Calculated properties

compound	space group	system	functional	result
Co1 Cu3 Pd4	#229	double counting: fixed, bands: r2scan, kelvin: 600	r2SCAN+DMFT at 600 K with a fixed double counting, paramagnetic	E_g (DMFT, paramagnetic) 0.0 eV; max. long-lived local moment m_z (DMFT, PM phase) 1.92 μ_B; largest instantaneous local magnetic moment along one axis from DMFT 2.01 μ_B
Al3 Cr1 O6	#148	-	hybrid DFT (HSE06)	ΔH_f -2.95 eV atom⁻¹